Calculated properties

Task: estimate the DFT-HSE06 result for the complex formed by substitutional beryllium on the silicon site and interstitial oxygen (Be_Si–O_i) in 4H-SiC (minimum-energy configuration at every charge state) (remark: not checked against measurements).
Answer: minimum principal component of the elastic dipole tensor for q = 0 (positive = expansive) -8.2 eV, median of the three elastic dipole tensor eigenvalues for the defect with charge 0 (positive when the crystal tends to expand) 8.4 eV and highest principal component of the elastic dipole tensor, P_max (charge state 0, positive for expansion of the host) 20.0 eV

Q: What does DFT-r2SCAN give for the complex formed by substitutional magnesium on the aluminum site and interstitial hydrogen (Mg_Al–H_i) in theta-Al2O3 [No. 12] (charge 0, C1 symmetry, atom: the defect's H, with 1 O as neighbours)?
A: The maximum eigenvalue of the atom's 3×3 on-site Hessian block (all other atoms frozen) is 38.0 eV/Å², the on-site IFC (intermediate axis, other atoms fixed) is 5.37 eV/Å², the on-site IFC (softest axis, other atoms fixed) is 1.80 eV/Å² and the decrease in harmonic zero-point energy on replacing hydrogen with deuterium is 90 meV.

Q: What does DFT-r2SCAN give for the complex formed by substitutional carbon on the phosphorus site and phosphorus on the indium site (C_P–P_In) in zinc blende InP [No. 216] (minimum-energy configuration at every charge state)?
A: The V_rel (q = 0) is -35.5 Å³, the (dE_f/dε_∥)_min over orientations, (001) biaxial strain, tension positive, q = 0 is 138 meV/%, the (dE_f/dε_∥)_max over orientations, (001) biaxial strain, tension positive, q = 0 is 138 meV/%, the strain derivative of the defect formation energy for uniaxial stress along [110] (tensile strain positive), charge state 0, minimum over defect orientations is 58 meV/% and the highest slope of formation energy vs. tensile strain among defect orientations, uniaxial stress along [110], charge 0 is 79 meV/%.

Q: What does RPBE//rev-vdW-DF2 give for the reaction AlH(EtCp)* → Al(EtCp)* + H* on Al-terminated NiAl(100) (remark: an adsorbate's ring lies on the surface, and has nearly left its metal)?
A: The energy barrier for the surface reaction from the adsorbed initial state is 0.62 eV.

Task: estimate the HSE06-D3(BJ)//r²SCAN+rVV10 result for the reaction Ca* + 2 F* + Si(CH3)3(OCH3)(g) → Ca vacancy + CaF(OCH3)(g) + SiF(CH3)3(g) at a top Ca atom (originally bonded to 7 F) on CaF2(111) (1.52 nm² cell) (remark: r2SCAN+rVV10 missed its lab check on which materials etch).
Answer: energy of the overall reaction per atom removed 6.58 eV

Task: estimate the HISS result for near-interface N_O in an a-Al2O3/a-InGa3Zn2O8 stack (5.2 Å from interface 1 in a-Al2O3, coordinated by 4 Al) (remark: one site in one model; a metastable level in HSE06; includes a wider rearrangement of the stack; not converged with the cell's size; the same calculation in HSE06 missed its lab check).
Answer: E(+5/+4) − EV, with EV of amorphous InGa3Zn2O8 2.63 eV, E(+4/+3) − EV, with EV of amorphous InGa3Zn2O8 1.40 eV and E(+2/+1) − EV, with EV of amorphous InGa3Zn2O8 2.31 eV

Task: estimate the PBEsol on r²SCAN+rVV10 geometries result for rock-salt MgO:B with 2 B_Mg and 1 Mg vacancy in 16 formula units (lowest arrangement found, stress-free, space group Fmm2, pseudocubic axes a ≤ b ≤ c) (remark: not checked against measurements).
Answer: mean Born effective charge Z*aa of Mg 1.97 e, avg. Mg Born effective charge (BEC, bb component) 1.97 e, mean Z*cc(Mg) 1.99 e, mean Born effective charge Z*aa of B 2.19 e, avg. B Born effective charge (BEC, bb component) 2.19 e and mean Z*cc(B) 2.02 e

Q: What does r²SCAN+rVV10 give for antipolar orthorhombic (Pbca) Hf0.5Zr0.5O2 with Sc on 6.25% of the cation sites and Cl on 3.12% of the anion sites (stress-free, one quasi-random Hf15Zr15Sc2O62Cl2 cell) (remark: not checked against measurements)?
A: The energy above the polar orthorhombic phase (Pca2_1) is -17.7 meV per formula unit.

Q: What does one-shot HSE06 on r²SCAN+rVV10 orbitals and geometries give for a free-standing (011) film of 8 cation layers cut from polar orthorhombic (Pca21) ZrO2 (polar axis c, with 3 HCl taken up on each face per 38 Å² cell) (remark: not checked against measurements; the bare film is only metastable; it may have no barrier to the lower form; sensitive to the arrangement of H; only metastable)?
A: The ionisation energy minus that of the adsorbate-free film (taken from the bulk valence band edge, mean of both sides) is 2.10 eV.

Q: What does r²SCAN + transition-state theory with a kT/h prefactor give for nitrogen vacancy near the HfO2/GaN(0001) interface (6.2 Å into the GaN from interface 2, the N face, (000-1), of GaN against HfO2, total charge +2, reaction: H in the N vacancy → the vacancy + H on a nearby anion) (remark: one path at one site in one model; an end point may not be fully relaxed; a higher saddle may be missing; not checked against measurements)?
A: The log₁₀ of the forward reaction rate (s⁻¹) including zero-point energy at 125 °C is -14.9 and the log₁₀ of the forward reaction rate (s⁻¹) including zero-point energy at 400 °C is -3.3.

Task: estimate the r²SCAN with HSE06 band edges result for substitutional tantalum on the carbon site (Ta_C) in C1 N4 Si2 [No. 41] (remark: a charge may not be stable; such peaks were too low in GaN; this method missed its lab check on levels).
Answer: photoluminescence peak energy for radiative recombination of a valence-band hole with the defect in charge state 0 1.44 eV

Task: estimate the RPBE//rev-vdW-DF2 result for SiH2* on Mo3Si(110) (Si-terminated) with 17.7 F per nm² pre-adsorbed (slab cell with a surface area of 1.35 nm²) (remark: the same calculation in rev-vdW-DF2 missed its lab check on clean surfaces; the surface itself rearranges; the layer rearranges into a higher form than its reference, and a lower one may exist; an adsorbed state may be short-lived).
Answer: formation energy ΔEf with respect to gaseous SiH4 and H2 1.94 eV and change in adsorbate binding energy from the clean surface (positive = weakened, negative = strengthened) 2.54 eV

Q: What does optB86b-vdW on r²SCAN geometries give for Cu migration by the vacancy mechanism in NiSi2 [Fm-3m] (on Ni's site, paired with a vacancy of Ni) (remark: not checked against measurements; an upper bound; activation energies built on it missed their lab check)?
A: The barrier to long-range 3D migration is 2.94 eV and the highest transition-state energy among the impurity hops, referenced to the ground-state impurity–vacancy complex is 2.31 eV.

Q: What does DFT-PBEsol give for Pd diffusion in bulk fcc Cu (remark: the same calculation in r2SCAN missed its lab check)?
A: The energy difference between substitutional Pd and the most stable state of Pd there is 0.00 eV and the energy of the Pd_Cu–V_Cu pair relative to the most stable Pd state there is 1.23 eV.

Q: What does CCSD(T) with measured sublimation enthalpies and rev-vdW-DF2's formation energy of the solid give for the reaction Ru(tmm)(CO)3(g) + Al(CH3)3(g) → RuAl(s) + 2 CH3CCH(g) + 3 CO(g) + 3/2 H2(g) + CH4(g) (tmm: trimethylenemethane)?
A: The reaction enthalpy ΔH at T = 298 K is 3.06 eV.

Q: What does PBEsol ΔSCF on r²SCAN+rVV10 geometries give for a surface Si atom (bonded to 3 N and H; 0.3 Å below the adsorbate-free surface's top heavy atom) beside intact adsorbed Si2H6 on bare β-Si3N4(0001) (coverage 0.67 per nm²) (remark: its lab check passed, but had no case like this; the surface is metastable, as it has a lower form; at best metastable, as a reacted form is lower)?
A: The BE(Si 2p3/2) relative to E_vac of the surface prior to adsorption (single-line experimental calibration) is 106.86 eV and the silicon 2p3/2 core-electron binding energy shift (ΔCEBE) from the same level in the substrate is 0.13 eV.

Q: What does r²SCAN+rVV10 give for the reaction Si-O + HBr → Si-Br + H-O of one molecule with one Si-O bond in F-doped silicon oxide (SiOF) with 7 at.% F (amorphous Si36F8O68 model) (single site selected for low ETS, d(Si–O) = 1.62 Å, θ(Si–O–Si) = 133°, attacked Si bonded to 1 F + 3 O, leaving O to 2 Si) (remark: the glass is a bond-switching model)?
A: The zero-point energy correction to the pre-reaction complex energy (relative to the free gas and the empty glass) is 0.03 eV and the ZPE correction to the reaction energy (from the gas-phase molecule and pristine glass) is 0.13 eV.

Task: estimate the rev-vdW-DF2 result for the band of the symmetric As-H stretch of AsH2 bonded to Si (one mode per cell) at the reacting site after the step AsH3(g) → AsH2* + H* (at an adatom and the nearest rest atom (bare Si and bare Si)) on clean Si(111)-2×2 with adatoms (1.5 nm² cell) (remark: the product may have lower forms).
Answer: d_avg of the bonds involved in the stretching mode 1.536 angstrom

Task: estimate the harmonic transition-state theory on optB88-vdW//rev-vdW-DF2 result for the reaction AlCl3* → AlCl2* + Cl* on Al-terminated Al3Ti(110) precovered with 6.4 I per nm² (1.4 nm² cell) (remark: the same calculation in rev-vdW-DF2 missed its lab check on clean surfaces' barriers; an adsorbed state may be short-lived; the layer has a lower arrangement that the search missed; the saddle has no imaginary mode on a rigid slab; getting through the layer probably has a higher barrier; the saddle is mainly another motion than the bond's breaking; may be too fast, as any rise to the separated fragments isn't counted).
Answer: 200 °C forward rate constant, log10(k/s⁻¹) -5.5, 300 °C forward rate constant, log10(k/s⁻¹) -2.5 and 400 °C forward rate constant, log10(k/s⁻¹) -0.4

Task: estimate the DFT-r2SCAN result for a Zn atom (bonded to 4 O; to 5 O without the defect; 3.77 Å from the defect) at an O vacancy holding two H (charge 0; as two H on metals; the missing O was bonded to 1 Ga and 3 Zn; nearest metals Ga at 1.8 Å, Zn at 2.1 Å, Zn at 2.2 Å, Zn at 3.1 Å and Zn at 3.2 Å) in amorphous Ga-Zn oxide (Ga:Zn = 1:2) (remark: such values missed their lab check; a learned potential made the glass; includes a lasting rearrangement of the glass).
Answer: ⁶⁷Zn quadrupolar coupling constant C_Q -16.4 MHz and EFG asymmetry parameter η 0.80

Q: What does DFT (LDA) give for tetragonal (P42/nmc) HfO2 co-doped with 6.25 at.% La and 3.12 at.% W (cation basis) (no applied stress, one SQS realization with cell contents Hf29La2WO64) (remark: not checked against measurements; the tetragonal cell is distorted, and is tetragonal only on average)?
A: The direction-averaged optical permittivity is 5.28.

Task: estimate the DD-RSH-CAM result for interstitial phosphorus (P_i) in Te-I (remark: an unsure finite-size correction; a lower state may be missing; spin-orbit coupling matters here, and is left out; this method missed its lab check).
Answer: transition level (+1/-1) below Ec 0.17 eV

Q: What does r²SCAN+rVV10 give for the band of the bend of OH bonded to two Hf (the 2nd highest in wavenumber of 5 such; 4 modes per cell) at the reacting site before the step O-H* + HfCl4 → O-HfCl3* + HCl on hydroxylated monoclinic HfO2(001) slab carrying 7.6 bridging OH groups per square nanometer (1.1 nm² per periodic cell) (remark: not checked against measurements)?
A: The infrared intensity I⊥ (per cell, field perpendicular to the surface plane) is 62 km/mol.

Q: What does PBEsol ΔSCF on HSE06 geometries give for an O atom (bonded to 1 H at 0.97 Å, 3 Zn at 2.07 to 2.27 Å and 1 In at 2.39 Å; bonded to the added H; 7.0 Å into the amorphous InGaZn4O7 from the interface) at N on O's site with added H (charge +5; spin moment 1 μB; 6.7 Å into the amorphous InGaZn4O7 from the interface) in a stack of Al2O3 on InGaZn4O7 (both amorphous) (remark: atoms' shifts narrowly missed their lab check; one small model of the interface; the mean of any spin-split line; includes a wider rearrangement of the stack; an unsure alignment; atoms move off their sites)?
A: The ΔBE (O 1s, same atom, with defect minus without) is 2.43 eV.

Q: What does r²SCAN molecular dynamics give for one impact of a neutral 50 eV Ar atom on rearranged form of amorphous SiO2 with F (incident along the normal, aimed at a point 0.1 Å from the middle of the widest gap between the top atoms, on a line that passes 1.84 Å from F 0.5 Å below the top and 1.56 Å from O 1.2 Å below the top, slab at 0 K, depths below the host's highest atom, negative above it) (remark: one trajectory, not a mean; a learned potential made the glass)?
A: The distance from the projectile to the nearest atom at 539.3 fs is 2.42 angstrom.

Task: estimate the RPBE//rev-vdW-DF2 result for the reaction HCOOH* → HCOO* + H* on Ir(211) precovered with 1.6 hfac per nm² (1.82 nm² cell, hfac: hexafluoroacetylacetonate).
Answer: energy barrier for the surface reaction from the adsorbed initial state 0.33 eV and reverse reaction barrier with respect to separately adsorbed products 1.11 eV

Task: estimate the DFT-r2SCAN result for Cl_i diffusion in C1 Ta2 [No. 164] (equilibrium site Cl in place of an ejected C, saddle of highest energy on the (001) in-plane path, Cl with 4 nearest Ta and 1 nearest C).
Answer: minimum Cl-Ta distance 2.13 angstrom, minimum Cl-C distance 2.53 angstrom, Cl offset from the nearest ideal Ta position 1.70 angstrom and jump length of Cl 1.87 angstrom

Q: What does rev-vdW-DF2 give for RuOF4 adsorbed on Ru(0001) precovered with 11.8 F per nm² (1.02 nm² cell)?
A: The internal Ru-F bond length of the adsorbate is 1.85 angstrom and the internal Ru-O bond length of the adsorbate is 1.62 angstrom.

Q: What does PBEsol on HSE06 geometries give for the complex formed by substitutional manganese on the gallium site and a nitrogen self-interstitial (Mn_Ga–N_i) in wurtzite GaN [No. 186] (charge 0, spin 5/2, about C1 symmetry, nucleus: Ga with 4 N at 1.91 to 1.98 Å, 3.36 Å from the atom with the most spin) (remark: a state with opposed spins is lower; not HSE06's ground state; the isotropic part lacks core polarization)?
A: The isotropic hf interaction constant a of ⁶⁹Ga is 35.2 MHz and the axial hyperfine coupling constant b of ⁶⁹Ga (with A∥ = a + 2b) is 4.40 MHz.

Task: estimate the DFT-HSE06 result for substitutional gold on the silicon site (Au_Si) in zinc blende SiGe (ordered alloy, lowest-energy configuration for each charge state) (remark: the spin is unsure; not checked against measurements).
Answer: charge-state +1 relaxation volume, Fermi level pinned to the valence band edge 5.3 Å³, relaxation volume at charge +1, Fermi level at the bottom of the conduction band 2.5 Å³, minimum dE_f/dε over defect orientations for biaxial tensile strain in the (001) plane, q = +1, EF at the VBM -114 meV/%, (dE_f/dε_∥)_max over orientations, (001) biaxial strain, tension positive, q = +1, EF = E_VBM 119 meV/%, lowest slope of formation energy vs. tensile strain among defect orientations, uniaxial stress along [110], charge +1, Fermi level at the valence band maximum -55 meV/% and max ∂E_form/∂ε for [110] uniaxial stress, tension positive, maximum taken over orientations, charge state q = +1, εF = VBM 57 meV/%

Task: estimate the rev-vdW-DF2 result for SiHCl3* → SiCl3* + H* on Ta-precovered, Si-terminated TaSi2(10-12) (17.7 Ta/nm²) (slab cell with a surface area of 1.53 nm²) (remark: this method missed its lab check on clean surfaces' barriers; the layer has a lower arrangement that the search missed; the surface itself rearranges; the path may rise further; only an estimate, as no saddle converged).
Answer: transition-state energy relative to the gas-phase reactant -0.65 eV

Q: What does r²SCAN+rVV10 give for polar orthorhombic (Pca21) Hf0.5Zr0.5O2 with Ca on 6.25% of the cation sites and compensating vacancies on 3.12% of the O sites ((001) film at -2% biaxial strain, one quasi-random Hf15Zr15Ca2O62 cell, uniform polarization reversal with the polar and spacer layers swapping roles) (remark: this method missed its lab check; real films switch at far lower fields)?
A: The forward-switching intrinsic Ec, from the steepest gradient of the energy–polarization path is 8.8 MV/cm and the intrinsic coercive field from max. dE/dP along the path, backward switching is 3.5 MV/cm.